First-principles data

Within r2SCAN meta-GGA, a periodically ordered alloy containing 1 Sn_Si per 16 Si lattice sites in Si (space group No. 227) (cell formula Si15Sn, SG F-43m, charge 0, shear plane (111), shear direction [11-2], other σ_ij = 0) is found to have a volumetric strain at a shear strain of 1.4% of 0.0 %, a volumetric strain at a shear strain of 3.5% of 0.0 %, a volumetric strain at a shear strain of 7% of -0.1 %, a volumetric strain at a shear strain of 10.5% of -0.3 %, a volumetric strain at a shear strain of 14% of -0.6 % and a volumetric strain at a shear strain of 17.5% of -1.1 %. Within r2SCAN meta-GGA, GaAs (space group F-43m) (under a constant hydrostatic pressure of 8 GPa, in tension along [111], other stresses relaxed, stress and strain counted from the hydrostatic state) is found to have a relative change in volume ΔV/V_0 under 1% tensile strain of 0.5 %, a relative change in volume ΔV/V_0 under 2.5% tensile strain of 1.3 %, a relative change in volume ΔV/V_0 under 5% tensile strain of 2.7 %, a relative change in volume ΔV/V_0 under 7.5% tensile strain of 4.2 %, a relative change in volume ΔV/V_0 under 10% tensile strain of 5.8 % and a relative change in volume ΔV/V_0 under 12.5% tensile strain of 7.6 %.